DFT results

| formula | symmetry | case | method | remark | result |
|---|---|---|---|---|---|
| InGaZnO$_4$ (amorphous, low density, 4.75 g/cm³) | - | hydroxyl's O at interstitial H (charge +1) | HSE06 ΔSCF on r²SCAN geometries | a learned potential made the glass; without the cell's charged background, about 0.2 eV higher per unit of positive charge; some sites aren't minima in HSE06; some sites include a lasting rearrangement of the glass | core-level O 1s binding-energy shift (relative to its element's mean in the defect-free film, mean over the 3 sites where it's bonded to 2 In and 1 Zn) 1.61 eV; core-level O 1s binding-energy shift (relative to its element's mean in the defect-free film, mean over the 3 sites where it's bonded to 3 In) 1.93 eV; core-level O 1s binding-energy shift (relative to its element's mean in the defect-free film, mean over the 3 sites where it's bonded to 1 In and 1 Ga) 1.94 eV; core-level O 1s binding-energy shift (relative to its element's mean in the defect-free film, mean over the 3 sites where it's bonded to 1 In, 1 Ga and 1 Zn) 2.00 eV; core-level O 1s binding-energy shift (relative to its element's mean in the defect-free film, mean over the 7 sites where it's bonded to 1 In and 2 Zn) 1.59 eV |
| the aqueous cleavage of the Sn-O bond of Sn(OH)3-OSn(OH)2CH3 (a cluster model of a tin-oxo resist) by HF2⁻ | - | 3 further explicit waters, etchant at 1 mol/L, a path on which the metal first binds the new group | ωB97M-V/SMD//B3LYP-D4 | this method missed its lab check; includes the metal's uptake of water; the metal may hold too few waters; forms with a further bridge, which can be much lower, were left out | electronic energy of the reactant complex relative to the separated reactants -105.1 kJ/mol; electronic energy of the first transition state relative to the separated reactants (Sn-F forms and H transfer) -84.1 kJ/mol; electronic energy of the intermediate relative to the separated reactants (with the bond whole and a new group other than water on the metal) -159.2 kJ/mol; electronic energy of the second transition state relative to the separated reactants (Sn-O breaks) -113.5 kJ/mol; electronic energy of the product complex relative to the separated reactants -163.9 kJ/mol |
| non-crystalline TiO$_2$ with 4.1 surface OH groups per square nanometer | - | reaction BuPO3H2* → BuPO3H2 at a full inhibitor layer of butylphosphonic acid (bound by BuPO3H2 + OH* → PC4H10O3* + H2O; 3.4 per nm²), 1.46 nm² surface unit cell | ωB97M-V//r²SCAN+rVV10 | r2SCAN+rVV10 missed its lab check on layers' densities and losses; one patch of a glass that a learned potential made | reaction energy (to the adsorbed products) 1.31 eV; reaction energy (to the separated products) 2.85 eV; desorption energy of the gaseous product 1.54 eV |
| H$_3$O⁺-assisted cleavage of the Si–O bond by HF in water for the Si(OSiH$_3$)$_2$(OH)-OH cluster model of SiO$_2$ | - | 1 M pre-complexed etchant, +3 explicit H2O, associative route, alternative to the lowest route found | ωB97M-V/SMD//B3LYP-D4 | this method missed its lab check | Gibbs energy barrier at 25 °C (largest rise from the reactants or any minimum reached first) 69.1 kJ/mol |
| individual Rh atom on the (100) surface of Mo | - | - | GGA-PBEsol | the same calculation in r2SCAN+rVV10 missed its lab check on barriers; a lower route may have been missed; probably depends on the cell's size | barrier for exchange with a surface atom 0.963 eV |
| orthorhombic Hf0.5Zr0.5O2 between TiN(111) electrodes | - | model's 4 Zr atoms bonded to six O in the orthorhombic Hf0.5Zr0.5O2 in a stack | PBEsol on r²SCAN geometries | atoms' shifts narrowly missed their lab check; one small model of the interface; the stack's own moments are left out; the shift's zero is unsure by a few tenths of an eV | mean initial-state Zr 3d binding-energy shift (relative to the mean line 3 to 5.5 Å from the metal in the orthorhombic Hf0.5Zr0.5O2) -0.80 eV; lowest initial-state Zr 3d binding-energy shift (relative to the mean line 3 to 5.5 Å from the metal in the orthorhombic Hf0.5Zr0.5O2) -1.05 eV; highest initial-state Zr 3d binding-energy shift (relative to the mean line 3 to 5.5 Å from the metal in the orthorhombic Hf0.5Zr0.5O2) -0.26 eV |
| iridium (Ir) | Fm$\bar{3}$m, No. 225 | freestanding 0.44-nm-thick (111)-oriented thin film, 2 atomic layers thick, [1$\bar{2}$1] transport direction, T = 300 K | PBEsol + non-self-consistent spin-orbit coupling on rescaled r²SCAN geometries | not checked against measurements | ballistic conductance per width 11.5 G₀/nm; ballistic conductance per cross-sectional area 2.01 ×10¹⁵ S/m²; ratio to the bulk's ballistic conductance per area 1.05; ratio to the bulk's conductivity (at the same constant relaxation time) 0.705 |
| H2O adsorbed on α-cristobalite SiO2(101) with 4.9 Si-CH3 per nm² | - | coverage 0.61 per nm², intact | ωB97M-V//r²SCAN+rVV10 | not checked against measurements | adsorption energy (negative if bound) -0.37 eV |
| gas-phase reaction SiH2Cl2 + H2O → SiHCl2(OH) + H2 | - | - | transition-state theory on PBE0-D3(BJ) | not checked against measurements; the barrier from the reactants' complex may be much higher | log10 of the rate per molecule in s⁻¹ under 100 Pa of the co-reactant (200 °C) -11.2; log10 of the rate per molecule in s⁻¹ under 100 Pa of the co-reactant (300 °C) -8.7; log10 of the rate per molecule in s⁻¹ under 100 Pa of the co-reactant (400 °C) -7.0 |
| non-crystalline HfO$_2$ with 6.7 surface OH groups per square nanometer | - | reaction O-H* + HfI4 → O-HfI3* + HI at a full inhibitor layer of butylphosphonic acid (bound by BuPO3H2 + OH* → PC4H10O3* + H2O; 3.3 per nm²), 1.19 nm² surface unit cell | r²SCAN+rVV10 | not checked against measurements; one patch of a glass that a learned potential made | reaction energy (from the separated reactants to the separated products) -0.59 eV |
| Pt(111)-supported Cu6 cluster | - | no reaction with the surface | RPBE | the same calculation in r2SCAN+rVV10 missed its lab check | energy of the heaped or upright form less the flat-lying form 0.60 eV |
| RuCl3* → RuCl2* + Cl* step on ruthenium/silicon-terminated CsCl-type RuSi(110) | - | - | optB88-vdW//rev-vdW-DF2 | this method puts whole depositions too far uphill | reaction energy (each species adsorbed separately) -0.13 eV |
| a shorted capacitor of wurtzite Al0.67Sc0.33N (0001) between Re(0001) electrodes | - | 8 cation planes thick, ordered alloy with zigzag chains of the rarer cation, hcp Re strained to fit the film, abrupt single-domain model | self-consistent HSE06 on r²SCAN+rVV10 geometries | the same calculation in HSE06 missed its lab check; a hybrid is unreliable in the metal | electron barrier (interface that the polarization points away from) 1.64 eV; electron barrier (interface that the polarization points toward) 1.66 eV; hole barrier (interface that the polarization points away from) 2.60 eV; hole barrier (interface that the polarization points toward) 2.58 eV |
| added Ca atom in a-SiCN:H (H content 39 at.%) | - | q = +2, ensemble mean over amorphous models, lowest-energy site in each | r²SCAN | this method missed its lab check; the glass is a bond-switching model | distance from Ca to its nearest atom 2.38 Å |
| (001)-oriented freestanding β-Ga$_2$O$_3$ (C2/m) film 6 cation layers thick | - | indexed using lattice parameters 12.2, 3.0 and 5.8 Å, 2×1 simulation cell, 4 HF per 37 Å² added to each of the two surfaces | r²SCAN+rVV10 | not checked against measurements | change from the bulk in the spacing between cation layers 1 and 2 (counted from the surface, mean of both faces) -0.1 %; change from the bulk in the spacing between cation layers 2 and 3 (counted from the surface, mean of both faces) 0.0 %; change from the bulk in the spacing between cation layers 3 and 4 (counted from the surface, mean of both faces) -0.1 % |
| shorted AlN thin-film capacitor (wurtzite structure, (0001) orientation) with ZrB$_2$(0001) electrodes terminated by zirconium | - | monodomain ferroelectric 8 cation layers thick, AlB$_2$-type ZrB$_2$ constrained to its in-plane lattice, abrupt interfaces | LDA on r²SCAN+rVV10 geometries | the same calculation in HSE06 missed its lab check | electron barrier (interface that the polarization points away from) 0.44 eV; electron barrier (interface that the polarization points toward) 2.49 eV; hole barrier (interface that the polarization points away from) 3.93 eV; hole barrier (interface that the polarization points toward) 1.89 eV |
| SiO$_2$/4H-SiC (polar faces) | - | Si atom (bonded to 1 O at 1.66 Å and 4 C at 1.87 to 2.01 Å; bonded to the added C; 0.3 Å into the 4H-SiC from the interface at the C face (000-1) of 4H-SiC) at interstitial C (charge -1; spin moment 1 μB; 2.2 Å into the 4H-SiC from the interface at the C face (000-1) of 4H-SiC) in a stack | PBEsol ΔSCF on HSE06 geometries | atoms' shifts narrowly missed their lab check; one small model of the interface; the mean of any spin-split line; the frozen core made Si's shifts 12% too large in test molecules | core-level Si 2p binding-energy shift (relative to the same atom without the defect) -0.16 eV |
| gas-phase dissociative ionization e⁻ + SiMe2(NH2) → SiMe2 + NH2⁺ + 2 e⁻ | - | - | CCSD(T)//ωB97X-D3(BJ) | not checked against measurements | thermochemical threshold energy at 0 K 14.52 eV |
| interstitial H in a non-crystalline In-Ga-Zn mixed oxide (In:Ga:Zn = 2:1:3 by moles of metal) | - | sample #3, 162 atoms | r²SCAN + transition-state theory | a learned potential made the glass; the activation energy is too high, to judge by measurements | log10 of the defect's diffusivity in cm²/s (charge +1, at 100 °C) -15.9; log10 of the defect's diffusivity in cm²/s (charge +1, at 200 °C) -12.8; log10 of the defect's diffusivity in cm²/s (charge +1, at 300 °C) -10.7; log10 of the defect's diffusivity in cm²/s (charge +1, at 400 °C) -9.3 |
| HCOOH adsorbed on AlN(0001), with NH2 on three in four of the top Al atoms and NH3 on the rest | - | coverage 1.00 per nm², reacted: split into CHO2 (unbound) and H (on N), 1 O-H bond opened | r²SCAN+rVV10 | not checked against measurements; the slab has an unscreened polarization field; other products may be lower | reactive adsorption energy from the gas (negative if exothermic) -0.97 eV |
| SiH$_2$(GeH$_3$)–GeH$_3$ + H$_3$O⁺(aq) (Si–Ge acid hydrolysis, SiGe cluster model) | - | 3 additional explicit water molecules, 1 M etchant, direct pathway without adduct formation | r²SCAN-D4/SMD//B3LYP-D4 | this method missed its lab check; probably too high, as the hydronium must stay beside the bond; ωB97M-V's barriers for Ge and SiGe are far above those from measured etch rates | Gibbs energy barrier at 25 °C (largest rise from the reactants or any minimum reached first) 157.6 kJ/mol; log10 of the Eyring rate per bond in s⁻¹ (25 °C, 1 mol/L of etchant) -14.8 |
| Al(C2H5)2(EtCp) adsorbed on Al/Ni-terminated NiAl(110) | - | - | rev-vdW-DF2 | this method missed its lab check; a bond is so stretched that an adsorbate may be little more than its pieces; some starts fell apart, so it may be short-lived | adsorption energy (negative if bound) -1.41 eV; formation energy (against Al(s), CH4(g) and H2(g)) 8.32 eV |
| SiI$_4$ on an initially clean (010) face of NiSi, orthorhombic Pnma cell, shortest axis b | - | undissociated, 0.89 molecules/nm² | r²SCAN+rVV10 | partly dissociated, with a bond stretched by over 18%; the thin slab distorts; the surface is metastable, as it has a lower form; at best metastable, as a reacted form is lower in r2SCAN+rVV10 | deformation energy of the surface 0.31 eV; deformation energy of the adsorbate 3.18 eV; interaction energy of the deformed adsorbate and surface -6.28 eV; nonlocal dispersion term of the adsorption energy -0.83 eV; zero-point energy change on adsorption -0.01 eV; highest harmonic wavenumber of the adsorbate 415 cm-1 |
| WCl3 | R-3 | - | rev-vdW-DF2 | not checked against measurements; has imaginary modes; open d shells are described poorly without a U | formation energy -0.95 eV/atom |
| gaseous TaH3 | - | name: tantalum trihydride | ωB97M-V//ωB97X-D3(BJ) | - | change in the cation's energy on relaxing from the neutral's geometry -0.27 eV; change in the anion's energy on relaxing from the neutral's geometry -0.12 eV |
| amorphous 3:2:1 indium-gallium-zinc oxide | - | In atom (bonded to 6 O; 3.59 Å from the defect) at an O vacancy holding one H (charge +1; as H on metal; the missing O was bonded to 2 In and 2 Ga; nearest metals In at 2.0 Å, Ga at 2.3 Å, In at 2.3 Å, Ga at 2.4 Å and In at 2.9 Å) | LAK on r²SCAN geometries | such values missed their lab check, which had only other elements; a learned potential made the glass | quadrupole coupling C_Q of ¹¹⁵In 250 MHz |
| the asymmetric 48.6° grain boundary (2 -5 0)/(-14 -1 8) (Σ87) in CsCl-type RuAl | - | - | LAK + Landauer transport | the same calculation in r2SCAN missed its lab check on pure metals' clean boundaries; a form of nearly equal energy has another resistance | specific resistance 1.76 fΩ m²; mean electron reflection probability (incident from the (2 -5 0) grain) 69.9 %; mean electron reflection probability (incident from the (-14 -1 8) grain) 70.3 %; Landauer conductance per area 0.3979 ×10¹⁵ S/m² |
| gold (Au) | Fm$\bar{3}$m, No. 225 | - | r²SCAN | - | bulk modulus (uniform strain with no internal relaxation) 154 GPa |
| bare, unpassivated (0001) surface of the α polymorph of Al$_2$O$_3$ | - | surface Al atom (bonded to 3 O, and to C of the adsorbate; 0.5 Å above the adsorbate-free surface's top heavy atom; one of 2 alike) beside reacted InMe3 (split into CH3In (on O) and 2 × CH3 (on Al)), adsorption density 0.73 nm⁻² | r²SCAN on r²SCAN+rVV10 geometries | other products may be lower | Bader charge of Al (ground state) 2.44 e; Bader charge of Al (with the core hole, counting its charge) 2.81 e |
| gaseous HCS⁻ | - | singlet, anion of: thioformyl radical | B2GP-PLYP-D3(BJ)//ωB97X-D3(BJ) | - | electronic energy of the triplet relative to the singlet 0.39 eV |
| amorphous 3:1:2 indium-gallium-zinc oxide | - | O atom (of a hydroxyl; neighbours Ga at 1.91 Å (which has 5 O), Zn at 2.02 Å (4 O); H at 0.989 Å; 0.99 Å from the defect) at interstitial H (charge -1; as a hydroxyl; nearest metals Zn at 2.3 Å, Ga at 2.4 Å, Zn at 2.7 Å, In at 2.8 Å and Ga at 2.8 Å) | LAK ΔSCF on r²SCAN geometries | a learned potential made the glass; it may ionize in a larger cell; metals trap two of the electrons, and in HSE06 such forms are almost never as stable as charge +1; includes a lasting rearrangement of the glass; without the cell's charged background, about 0.2 eV higher per unit of positive charge | core-level O 1s binding-energy shift (relative to its element's mean in the defect-free film) 1.31 eV |
| Si-O bond breaking by H$_2$F$_3$⁻(aq) in SiO$_2$ modeled as a Si(OH)$_2$F-OSi(OH)$_3$ cluster | - | with 3 extra explicit water molecules and 1 M etchant, via an associative route | ωB97M-V/C-PCM//B3LYP-D4 | this method missed its lab check | Gibbs energy barrier at 25 °C (largest rise from the reactants or any minimum reached first) 27.1 kJ/mol; log10 of the Eyring rate per bond in s⁻¹ (25 °C, 1 mol/L of etchant) 8.0 |